* C16H38N4O4 (P-1): r²SCAN+rVV10 energy of formation -0.34 eV per atom
* AlIr4MgSc2 (P4/mmm, No. 123): DFT (r2SCAN) volume 15.3 Å³ per atom
* Co4MgO36P12 (P1, No. 1): r²SCAN+U field gradient Vzz (Mg) -1.36 ×10²¹ V/m², field gradient's asymmetry (Mg) 0.76, quadrupole coupling size (Mg) 6.55 MHz, highest NQR line (Mg) 1.80 MHz
* CuGe4Pt3Sr2 (P-4m2, No. 115): DFT (r2SCAN) resistivity times mean free path along worst axis 34.7 ×10⁻¹⁶ Ω m²
* Al8Au4LaSi (I4/mmm, No. 139): DFT (r2SCAN) volume 18.7 Å³ per atom
* BaBi3Fe3O16Sr6 (I4mm, No. 107): hybrid DFT (HSE06) calculated band gap 0.00 eV
* BiCaFeO5 (P2_1/c, No. 14): hybrid DFT (HSE06) calculated band gap 2.23 eV
* Ba3Rh2Sn4 (C2/m, No. 12): DFT (r2SCAN) unscreened plasma energy of free electrons 2.33 eV, least unscreened plasma energy over polarisations 1.75 eV, lowest plasmon 11.02 eV, sunlight absorbed by an opaque piece 53 %, daylight through a 10 nm film 35 %, width of hyperbolic range 0.00 eV
* Ag3F10K4 (I4/mmm, No. 139): DFT (r2SCAN) net moment 0.04 μB per atom
* AuMg2SiSr (I4mm, No. 107): DFT (r2SCAN) electrons per atom (filled shells, Au 5d) 9.8, band centre from the Fermi level (filled shells, Au 5d) -4.95 eV, electrons per atom (filled shells, Si 3p) 4.2, band centre from the Fermi level (filled shells, Si 3p) -1.98 eV
* Li6O7Ti2 (P-1, No. 2): r²SCAN+SOC valence spin splitting 0.00 meV, valence spin splitting coefficient α 0.00 eV Å, conduction spin splitting 0.00 meV, conduction spin splitting coefficient α 0.00 eV Å
* Ba8Pt3Rh (R-3m, No. 166): r²SCAN+rVV10 field gradient Vzz (Rh) -1.18 ×10²¹ V/m², field gradient's asymmetry (Rh) 0.00